Within r²SCAN, BaCa2Zn6 in P6/mmm is found to have a reflectivity at 450 nm of 64 %, a reflectivity at 550 nm of 69 %, a reflectivity at 633 nm of 75 % and a reflectivity at 650 nm of 76 %.